Calculated properties

Compound & Space group & Functional & Volume [Å³/atom] \\
\hline
AuNiPt$_2$ & P4mm, No. 99 & r2SCAN & 15 \\
Ag$_5$Au$_4$Zn$_2$ & P2/m, No. 10 & r2SCAN & 17 \\
Na$_3$Pr$_2$Se$_6$Sm & C2/m, No. 12 & r2SCAN+rVV10 & 27 \\
F$_8$H$_2$K$_2$Ti & P2$_1$/c, No. 14 & r2SCAN & 14 \\
La2PdGe & P21/m & r2SCAN & 27 \\
BrIK$_2$ & Pmmn, No. 59 & r2SCAN+rVV10 & 39 \\
Cs3PmTm2S6 & C2/m & r2SCAN+rVV10 & 29 \\
BaN$_4$SrTi$_2$ & P4mm, No. 99 & r2SCAN & 15 \\
Cl$_6$LiRbRu & P312, No. 149 & r2SCAN+rVV10 & 28 \\
Ce$_6$O$_{12}$Pa & R-3, No. 148 & r2SCAN+U & 16 \\
F$_7$K$_2$Ni$_2$Rb & I4/mmm, No. 139 & r2SCAN+U & 14 \\
Ba8Sr6Ni & R-3 & r2SCAN & 59 \\
Au$_6$CuPt & P4/mmm, No. 123 & r2SCAN & 17 \\
Al$_3$Au$_7$La$_2$ & P2/m, No. 10 & r2SCAN & 20 \\
Au$_2$CaSn & P6$_3$/mmc, No. 194 & r2SCAN & 22 \\
HfScZr$_4$ & Immm, No. 71 & r2SCAN & 23 \\
Bi$_5$Ca$_2$La & I4/mmm, No. 139 & r2SCAN+rVV10 & 31 \\
K$_2$S$_2$TeTi & Cmcm, No. 63 & r2SCAN+rVV10 & 28 \\
Ba2GdUO6 & Fm-3m & r2SCAN+U & 17 \\
LiAcNH & P4/nmm & r2SCAN & 14 \\
Pt2Ga5 & C2/c & r2SCAN & 17 \\
CoIrMgTi & F-43m, No. 216 & r2SCAN & 14 \\
Al$_9$La$_2$Pt$_3$ & C2/c, No. 15 & r2SCAN & 18 \\
C$_4$Ho$_4$Ni$_{13}$ & Cmmm, No. 65 & r2SCAN & 13 \\
AuGa$_2$La & Cmcm, No. 63 & r2SCAN & 21 \\
OPPuZn & R-3m, No. 166 & r2SCAN & 17 \\
TiFe6Sn6 & P6/mmm & r2SCAN & 17 \\
O$_4$PtRu & I4$_1$md, No. 109 & r2SCAN & 11 \\
BeGeZr & P6$_3$/mmc, No. 194 & r2SCAN & 15 \\
PdPt$_9$Ru$_2$ & P4/mmm, No. 123 & r2SCAN & 15 \\
Co$_3$La$_2$O$_9$Sr & P-1, No. 2 & r2SCAN+U & 11 \\
BiO$_4$Po & Cc, No. 9 & r2SCAN & 15 \\